Calculated properties

Task: estimate the rev-vdW-DF2 result for Ti(N(CH3)2)2Cl adsorbed on N/Ti-terminated TiN(100).
Answer: shortest bond from adsorbate Ti to surface N 1.96 Å, shortest bond from adsorbate Ti to surface Ti 2.73 Å, shortest bond from adsorbate N to surface Ti 2.28 Å, shortest bond from adsorbate Cl to surface Ti 2.77 Å, longest Ti-N bond length within the adsorbate 2.03 Å and longest C-N bond length within the adsorbate 1.47 Å